DFT results

Calculations on a neutral Pt antisite on the Rh site in In2Pt5Rh (Pbam) (32 atoms/cell) with PBEsol yield a density of states N(E) averaged over approximately EF ± 0.4 eV of 0.750 states/eV per atom.
With r2SCAN, we obtain for I substituting for Se (site 4 of 4) in SnGe3Se8 (C2) (1 in 24) a substitutional energy of 1.0 eV.
With r2SCAN, we obtain for Bi2InPd6 (P-62m) a density of states N(E) averaged over approximately EF ± 0.2 eV of 0.188 states/eV per atom.
With HISS, we obtain for the (110) surface of FrK2As (Fm-3m) (11.7 Å film) a calculated E_gap of 0.6 eV.
With r2SCAN, we obtain for a free-standing 2D crystal of SeTeZr (P63mc) (3-layer-thick film) an ionization potential of 5.0 eV.
Calculations on the (10-10) surface of V2GaC (P63/mmc) (10.0 Å film) with PET-OMat-S (machine-learned potential) yield a surface energy σ of 2.8 J/m2.
With TM, we obtain for the (100) surface of Ga5P2As2Sb (C2) (8.9 Å film) an ionization potential of 4.7 eV.
Calculations on Ag3BaIn4 (P4/mmm) with HSE06 yield a density of states N(E) averaged over approximately EF ± 0.4 eV of 0.380 states/eV per atom.
With GAM, we obtain for a substitutional Pt impurity at the Rh site in a sheet of AlCl6Rh (substituted fraction x = 1/4) an ionization potential of 6.2 eV.
Calculations on a substitutional K impurity at the La site in Ba2LaO6Ta (R-3) (substituted fraction x = 1/4) with r2SCAN+D3(BJ)-ATM yield a net spin magnetic moment per cell of 2 μ_B and a highest spin moment of any atom of 0.152 μ_B.
With BLYP, we obtain for a neutral P-on-Al antisite (site 1 of 2) in InAl2BP4 (R3m) (32-atom cell, from the pure elements) (remark: doubtful: it includes the strain energy of another functional's geometry) an energy of formation of 3.3 eV.
With HSEsol, we obtain for In2N3Sc(010) (Immm) (4.6 Å thick) a calculated E_gap of 1.5 eV.